[DFT-LDA] In2Ga2As3Sb (space group R3m), (11-20) surface, 10.6 Å film: IP = 4.9 eV
[GGA-PBE] Nb, (001) film, about 12 Å thick, with Ti for the outermost Nb: workfunction = 3.3 eV
[r²SCAN] InGaMgO4 (space group R3m): calculated band gap = 2.7 eV
[HSE06@PBE] (110) cubic strontium fluoride surface, 4.1-Å-thick slab: calculated minimum direct band gap = 7.862 eV
[rev-vdW-DF2] trigonal Mo2S4Se2W (space group P3m1, trigonal), Br on the Se site (Br_Se) (next to 3 Mo), 1/8 substitution: energy of substitution = 1.0 eV
[r²SCAN] trigonal RuSiW (space group P31m, trigonal), neutral Si-site vacancy (V_Si) (9-fold site), supercell of 27 atoms: average nearest-neighbor outward relaxation at the defect site = -0.144 Å, largest host-atom relaxation distance = 0.393 Å
[GGA-PBE] La4AgHgCu2Sb8 (space group I-42m): ΔEf = -0.7 eV atom⁻¹
[MACE-MPA-0 (machine-learned potential)] CrB-type NbB (space group Cmcm), (001) surface, 6.3 Å film: surface energy γ = 2.9 J/m2
[GGA-PBEsol] rhombohedral BiIn2Sb (space group R3m, rhombohedral), neutral Sb antisite on the Bi site (Sb_Bi), +0.8% biaxial strain in the (0001) plane (cubic {111}), 28-atom supercell, referenced to the pure elements: formation enthalpy = -0.2 eV
[LDA+SOC] (110) alpha-tungsten surface, 11.2-Å-thick slab: workfunction = 5.1 eV; vs measured: work function 5.25 eV ((110) face, clean surface before Cs exposure)
[GGA-PBEsol] RuNi (space group P4/mmm): density of electronic states g(E) within roughly 0.2 eV on either side of the Fermi level = 1.412 states/eV per atom
[SevenNet-l3i5 (machine-learned potential)] (11-20) rhombohedral As2PtZn surface (space group R3m, rhombohedral), 8.2-Å-thick slab: surface energy γ = 0.0 J/m2
[r²SCAN] (11-20) trigonal C2SiTa surface (space group P3m1, trigonal), 8.0-Å-thick slab (remark: doubtful: the gap is so narrow that the bands may be crossed or inverted): calculated band gap = 0.1 eV
[GGA-PBE] (11-20) hexagonal MoN2Zr surface (space group P-6m2, hexagonal), 6.0-Å-thick slab: density of electronic states g(E) within roughly 0.2 eV on either side of the Fermi level = 0.915 states/eV per atom
[GGA-PBE] (100) tetragonal CoLuMnSi2 surface (space group I-4m2, tetragonal), 5.8-Å-thick slab: density of electronic states g(E) within roughly 0.2 eV on either side of the Fermi level = 0.832 states/eV per atom, spin polarisation of the electronic states near the Fermi level = -6.75 %, largest single-site spin moment (m_max) = 2.875 Bohr magnetons
[GGA-PBEsol] rhombohedral Al4CuPt (space group R-3m, rhombohedral), neutral Al-site vacancy (V_Al) (4-fold site), pure-element reservoirs, 24-atom supercell (remark: doubtful: a label or description may not fit the structure that was computed): formation enthalpy = 2.2 eV